First-principles data

rVV10 run on strontium bismuth oxide SrBi₂O₄ [R3̄m, #166] finished: hole conductivity effective mass (directional harmonic mean) = 1.172 mₑ
LDA run on AlPSiS [P3m1, #156], isolated sheet, layer count 2 finished: hole conductivity effective mass (directional harmonic mean) = 3.579 mₑ
r2SCAN run on Cd₂MgTe₂Se [P1, #1] finished: hole conductivity effective mass (directional harmonic mean) = 0.342 mₑ, energy of mixing ΔE_mix (reference states: MgCd₂Te₃ and MgCd₂Se₃, both in space group Cc) = 13.3 meV per atom
HSE06 run on MgZn3S2TeSe [Pm] finished: hole conductivity effective mass (directional harmonic mean) = 0.365 mₑ
TM run on calcium zinc arsenide CaZnAs [C2/m, #12] finished: hole conductivity effective mass (directional harmonic mean) = 0.732 mₑ
PBEsol run on GaBeSiN₃ [Cc, #9] finished: hole conductivity effective mass (directional harmonic mean) = 0.791 mₑ, polycrystalline shear modulus in the Voigt-Reuss-Hill approximation = 144.6 GPa, Young's modulus (Voigt–Reuss–Hill average) = 353.6 GPa, frequency of the highest optical mode at Γ in the computed cell = 856.0 cm^-1, Poisson's ratio (Voigt–Reuss–Hill average) = 0.223, longitudinal sound speed in the polycrystalline material = 9.560 km/s
r2SCAN run on magnesium mercury zinc sulfide Mg₂HgZnS₄ [P3m1, #156] finished: hole conductivity effective mass (directional harmonic mean) = 0.507 mₑ
PBEsol run on barium cadmium phosphide Ba₂CdP₂ [Cmc2₁, #36] finished: hole conductivity effective mass (directional harmonic mean) = 0.324 mₑ, polycrystalline shear modulus in the Voigt-Reuss-Hill approximation = 25.24 GPa, Young's modulus (Voigt–Reuss–Hill average) = 63.34 GPa, Poisson's ratio (Voigt–Reuss–Hill average) = 0.255, longitudinal sound speed in the polycrystalline material = 3.901 km/s
r2SCAN run on KLi2LuSb2 [P-3m1] finished: hole conductivity effective mass (directional harmonic mean) = 0.429 mₑ
HLE17 run on CoTeBr [R3m, #160] finished: hole conductivity effective mass (directional harmonic mean) = 1.355 mₑ
HSE06 run on silver gold vanadium selenide AgAu₂VSe₄ [P4̄2m, #111] finished: hole conductivity effective mass (directional harmonic mean) = 0.428 mₑ
r2SCAN+rVV10 run on ordered Hf₀.₅Zr₀.₅Se₃ [P1̄, #2] finished: hole conductivity effective mass (directional harmonic mean) = 0.558 mₑ, energy of mixing ΔE_mix (reference states: HfSe₃ and ZrSe₃, both in space group P21/m) = -0.051 meV per atom
OFR2 run on NaSO₂Br [P2₁/m, #11] finished: hole conductivity effective mass (directional harmonic mean) = 0.931 mₑ
PBEsol run on B₅P₂AsSb₂ [C2, #5] finished: hole conductivity effective mass (directional harmonic mean) = 0.275 mₑ, polycrystalline shear modulus in the Voigt-Reuss-Hill approximation = 120.0 GPa, Young's modulus (Voigt–Reuss–Hill average) = 277.7 GPa, Poisson's ratio (Voigt–Reuss–Hill average) = 0.157, Vickers hardness predicted by an empirical model = 18.11 GPa
rev-vdW-DF2 run on Se₃S₅ [P1, #1] (remark: doubtful) finished: hole conductivity effective mass (directional harmonic mean) = 0.913 mₑ
r2SCAN run on chalcopyrite ZnSiAs₂ finished: hole conductivity effective mass (directional harmonic mean) = 0.193 mₑ
LDA run on ZrPtSSe3 [Pm] finished: hole conductivity effective mass (directional harmonic mean) = 0.637 mₑ
HSE06 run on NiSrTeO₆ [P312, #149] (remark: doubtful) finished: hole conductivity effective mass (directional harmonic mean) = 3.969 mₑ
mTASK run on TaCsP₂O₈ [C2/m, #12] (remark: doubtful) finished: hole conductivity effective mass (directional harmonic mean) = 4.661 mₑ
PBEsol+D3 run on cadmium mercury oxide Cd₂HgO₃ [Cc, #9] (remark: doubtful) finished: hole conductivity effective mass (directional harmonic mean) = 1.146 mₑ
r2SCAN run on Cs2Tl3I4Br [C2/m] finished: hole conductivity effective mass (directional harmonic mean) = 0.893 mₑ, energy of mixing ΔE_mix (reference states: Cs₂Tl₃I₅ and Cs₂Tl₃Br₅, both in space group C2/m) = -1.264 meV per atom
PBEsol run on potassium gold cadmium sulfide KAuCdS₂ [P2/c, #13] finished: hole conductivity effective mass (directional harmonic mean) = 0.889 mₑ, polycrystalline shear modulus in the Voigt-Reuss-Hill approximation = 9.30 GPa, Young's modulus (Voigt–Reuss–Hill average) = 24.67 GPa, Poisson's ratio (Voigt–Reuss–Hill average) = 0.326, longitudinal sound speed in the polycrystalline material = 2.580 km/s
LDA run on InHgTlBr₃Cl₃ [P1, #1] finished: hole conductivity effective mass (directional harmonic mean) = 1.069 mₑ
HSE06+D3 run on ScSeCl [Pmmn, #59] (remark: doubtful) finished: hole conductivity effective mass (directional harmonic mean) = 0.547 mₑ
r2SCAN+SOC run on BaGeP2 [I-42d] finished: hole conductivity effective mass (directional harmonic mean) = 0.411 mₑ
PBEsol run on Pb₄CaTe₄Se [I4/m, #87] finished: hole conductivity effective mass (directional harmonic mean) = 0.176 mₑ, energy of mixing ΔE_mix (reference states: CaPb₄Te₅ and CaPb₄Se₅, both in space group I4/m) = 9.320 meV per atom
r2SCAN run on InAg₂BSe₄ [I4̄, #82] finished: hole conductivity effective mass (directional harmonic mean) = 0.678 mₑ
PBEsol run on CuSrBaSi₂O₇ [P2₁, #4] (remark: doubtful) finished: hole conductivity effective mass (directional harmonic mean) = 2.047 mₑ
optPBE-vdW run on ThOPo [P4/nmm, #129] finished: hole conductivity effective mass (directional harmonic mean) = 0.305 mₑ
PBEsol run on InCuSrSeS₂ [Cmc2₁, #36] finished: hole conductivity effective mass (directional harmonic mean) = 0.542 mₑ, energy of mixing ΔE_mix (reference states: SrCuInS₃ and SrCuInSe₃, both in space group Cmcm) = -4.69 meV per atom
PBEsol run on CuSc₅Se₆S₂ [R3m, #160] finished: hole conductivity effective mass (directional harmonic mean) = 0.950 mₑ, energy of mixing ΔE_mix (reference states: Sc₅CuS₈ and Sc₅CuSe₈, both in space group F4̄3m) = 2.157 meV per atom
r2SCAN run on radium strontium fluoride RaSr₂F₆ [I4/mmm, #139] (remark: doubtful) finished: hole conductivity effective mass (directional harmonic mean) = 3.408 mₑ